crystal & space group & system & method & result \\
\hline
InGaAs2 & P3m1 & - & GGA-PBEsol & atomic volume 25.5 Å3/atom \\
ErNd2Ni3Ga8 & Immm & - & GGA-PBE & atomic volume 17.9 Å3/atom \\
Cr5S8 & P-3m1 & P = 2 GPa & r²SCAN+rVV10 & calculated Eg 0.00 eV \\
Na2Li2VO4 & Cmcm & - & PBE+U & total magnetic moment per atom 0.11 μ_B/atom \\
GaAl7N8 & Pmm2 & +1.5% uniaxial strain along [001], other dimensions held & GGA-PBEsol & mean NN distance 1.906 angstrom; minimum first-shell coordination distance d_min of Ga 1.946 angstrom; first-shell Ga bond distance (max.) 1.956 angstrom \\
Bi5SbS9 & - & ultrathin sheet, +3% equibiaxial in-plane strain & GGA-PBE & CBM depth below vacuum 5.59 eV \\
In6P3As2Sb & P3m1 & - & PBE0 & calculated direct band gap 0.629 eV \\
GaFe3O6 & R3 & - & PET-OMat-S (machine-learned potential) & atomic volume 10.5 Å3/atom \\
Fe2RuNi2 & R-3m & - & MACE-MPA-0 (machine-learned potential) & minimum optical phonon frequency ω_min at the Γ point (imaginary modes negative) 56.75 cm-1 \\
ScAgZr2O6 & I-42m & - & SevenNet-l3i5 (machine-learned potential) & atomic volume 13.0 Å3/atom \\
Li2FeP2Se6 & P312 & - & r²SCAN+rVV10 & calculated Eg 0.00 eV \\
Sn3Si7 & R3m & +3% [11-20] uniaxial strain & PET-OMAD-S (machine-learned potential) & strain energy 5.363 meV/atom; applied uniaxial stress (σ > 0 for tension) 2.410 GPa \\